trigonal W₂MoReSe₈ (P3m1), -2.25% biaxial strain in the (10-10) plane by LAK → DOS near EF (about ±0.4 eV) 0.135 states/eV per atom, spin polarization near the Fermi level 64.60 %, max. atomic spin moment ms 1.014 Bohr magnetons